Computed values

Task: estimate the r2SCAN+rVV10//rev-vdW-DF2 result for the dissociation of adsorbed TiI4 into adsorbed TiI3 and I on the H-covered, Al-terminated Al3Ti(110) surface (17.1 H nm⁻²) (simulation cell of 1.4 nm² in the surface plane) (remark: the same calculation in rev-vdW-DF2 missed its lab check on clean surfaces' barriers; the search may have missed a lower arrangement of the layer).
Answer: apparent activation barrier, referenced to the gas-phase reactant -1.41 eV and transition-state destabilization relative to the clean surface, both energies referenced to the gas (positive = less stable) 1.22 eV

Task: estimate the DD-PBE0 on HSE06 geometries result for the lanthanum-zirconium pair (La_Al–Zr_Al) in alpha-Al2O3 (charge -1, spin 1, about C1 symmetry, nucleus: Al with 6 O at 1.83 to 2.03 Å, 3.53 Å from the atom with the most spin) (remark: the isotropic part lacks core polarization).
Answer: ²⁷Al isotropic hyperfine coupling constant 10.2 MHz and ²⁷Al dipolar hyperfine coupling b (A_∥ = a_iso + 2b) 0.63 MHz